Simulation summary

HSE06+D3(BJ) run on SSe5Te2W4 [#1] finished: formation energy from the elements = -0.53 eV atom⁻¹
HSE12s+SOC run on CuGa2HfPd [#119] finished: average volume per atom = 16.2 Å3/atom
optPBE-vdW run on B4GaP4Sb [#44] finished: average volume per atom = 14.8 Å3/atom
DFT-r2SCAN run on CuLaSi2 [#166] finished: basal-plane ρλ = 19.01 10⁻¹⁶ Ω m², ρλ along the c-axis = 33.93 10⁻¹⁶ Ω m²
DFT-r2SCAN run on HfMg3N6Ti2 [#12] finished: average volume per atom = 10.3 Å3/atom
DFT-PBEsol run on As2Cu2Hf [#164] finished: average volume per atom = 16.5 Å3/atom
DFT-r2SCAN run on Lu2CuAl3 [P3m1] finished: computed energy gap = 0.00 eV
DFT-HSE06 run on Co2Ge2La [#139] finished: lowest zone-center optical phonon frequency (negative if imaginary) = 135.4 1/cm
DFT-PBEsol run on Rh2Ru [#164] finished: basal-plane ρλ = 3.618 10⁻¹⁶ Ω m², ρλ along the c-axis = 6.180 10⁻¹⁶ Ω m²
DFT-PBEsol run on AuCaSi2 [#194] finished: formation energy from the elements = -0.34 eV atom⁻¹
DFT-PBEsol run on AlY3 [#221] (remark: without LO-TO splitting) finished: maximum zone-center phonon frequency (no LO-TO splitting) = 190 1/cm
SevenNet-l3i5 (machine-learned potential) run on GaInTiZr [#99] (remark: doubtful: it relaxed to a cell whose proportions differ from the given one's by over 8%) finished: formation energy from the elements = -0.38 eV atom⁻¹
DFT-HSE06 run on BiAlO3 [P4mm], at 5 GPa finished: cell length a = 3.692 Å, length of lattice vector c = 3.931 Å, calculated density = 8.800 g/cm3, avg. NN distance r_NN = 1.940 Å, shortest bond length from Al to its first coordination sphere = 1.818 Å, maximum distance from Al to its first-shell neighbors = 1.863 Å [experiment: BiAlO3 (perovskite, R3c) at ambient pressure: density 8.201 g/cm³ (from unit-cell volume)]
AM05 run on delafossite AgAlO2 [R-3m], -0.75% biaxial strain in the (10-10) plane finished: computed direct band gap = 2.817 eV
SG4 run on CdLa [#63] finished: incompressibility = 39 GPa
r2SCAN+D3(BJ) run on Hf2Se4SnTe2 [#156], keeping the Hf2TiSe4Te2 lattice (remark: without LO-TO splitting) finished: maximum zone-center phonon frequency (no LO-TO splitting) = 239 1/cm
DFT-HSE06 run on AsKZn [#129] finished: cell length a = 4.333 Å, calculated density = 4.032 g/cm3, avg. NN distance r_NN = 2.846 Å
DFT-PBEsol run on AlGa2InP4 [#160] finished: computed direct band gap = 1.245 eV
DFT-PBEsol run on AlLuO6Y2 [#148] finished: m_e* = 0.53 mₑ
DFT-r2SCAN run on titanium monoarsenide [#187], under biaxial strain of -1% in the (0001) plane finished: lowest zone-center optical phonon frequency (negative if imaginary) = 258.1 1/cm
DFT-r2SCAN run on BaMgSr2 [#225] finished: average volume per atom = 44.8 Å3/atom
SevenNet-0 (machine-learned potential) run on Co3NPt [#221], (001) biaxial strain, ε_∥ = +2%, ε_⊥ = 0 finished: lowest zone-center optical phonon frequency (negative if imaginary) = 93.03 1/cm
r2SCAN+rVV10 run on BiK2O6Ta [#225] finished: average volume per atom = 13.4 Å3/atom
DFT-PBEsol run on As2LuO8Sc [#119], shear strain of +1.5% between the [001] and [100] directions finished: E_strain = 0.634 meV per atom, stress in shear = 1.124 GPa